crystal, system, method, remark, lower limit of log10 of the uptake-rate ratio Cu(111)/SiO2 at 150 °C, lower limit of log10 of the uptake-rate ratio Cu(111)/SiO2 at 250 °C, lower limit of log10 of the uptake-rate ratio Cu(111)/SiO2 at 350 °C, "upper bound for the uptake rate on Cu(111) relative to that on SiO2, as log10, at 150 °C", "upper bound for the uptake rate on Cu(111) relative to that on SiO2, as log10, at 250 °C", "upper bound for the uptake rate on Cu(111) relative to that on SiO2, as log10, at 350 °C"
"pair of bare Cu(111) and, as its reference, amorphous SiO2 with 4.1 OH/nm²", "initial uptake of HfCl4 after the inhibitor 3-hexyne (100 Pa; a full layer wherever it stays), p_precursor = 10 Pa", transition-state theory on rev-vdW-DF2//r2SCAN+rVV10 (no better than guessing on published processes), "this method missed its lab check on sticking probabilities; first steps on ideal surfaces, not a film's selectivity; one patch of a glass that a learned potential made; the limits are for a further step that takes 1 s or no time; the slab has a lower form; this approach missed its lab check on selectivity; uptake on Cu(111) is rough", -8.7, -13.2, -10.1, 0.1, -2.0, 0.9